RhCuAl4 in P4/mmm, at 9 GPa
functional: GGA-PBE
density of states within about 0.2 eV of the Fermi level: 0.433 states/eV per atom

C15 Zn₂Zr in Fd3̄m, cubic
functional: GGA-PBE
density of states within about 0.2 eV of the Fermi level: 1.272 states/eV per atom